DFT results

At the r2SCAN level, SrNb2O5 in I4/mmm shows a total magnetic moment per atom of 0.00 μB/atom. At the r2SCAN level, Sr2VO4F in Pbcm shows a total magnetic moment per atom of 0.00 μB/atom. At the revTPSS level, TaNiB in Cmcm shows a total magnetic moment per atom of 0.00 μB/atom. At the r²SCAN+rVV10 level, Nb2OTe2 in P21/m shows a total magnetic moment per atom of 0.00 μB/atom. At the r²SCAN+rVV10 level, ordered LaSb0.75As0.25 in Pm-3m shows a total magnetic moment per atom of 0.00 μB/atom. At the HSE06 level, BaSrZr2O6 in Cmmm shows a total magnetic moment per atom of 0.00 μB/atom. At the r2SCAN level, Zn2ScNbN4 in Pm shows a total magnetic moment per atom of 0.00 μB/atom. According to HSEsol, CsP2N3F2 in P4332 has a total magnetic moment per atom of 0.00 μB/atom. At the r²SCAN+U level, Ti2VO6 in Cc shows a total magnetic moment per atom of 0.11 μB/atom. At the r2SCAN level, kappa-gallium oxide in Pna21 shows a total magnetic moment per atom of 0.00 μB/atom. According to r2SCAN, Lu2ZrO5 in P-1 has a total magnetic moment per atom of 0.00 μB/atom. At the r2SCAN level, NiBe3 in Fm-3m shows a total magnetic moment per atom of 0.00 μB/atom. At the r2SCAN level, PdB3 in P1 shows a total magnetic moment per atom of 0.00 μB/atom. At the r²SCAN+rVV10 level, OsSbSe in P21/c shows a total magnetic moment per atom of 0.00 μB/atom. According to r2SCAN, Ag2GeS3 in Cmc21 has a total magnetic moment per atom of 0.00 μB/atom. At the r2SCAN level, VMoCoAgZnSi in P4/nmm (remark: the magnetic order is undecided) shows a total magnetic moment per atom of 0.31 μB/atom.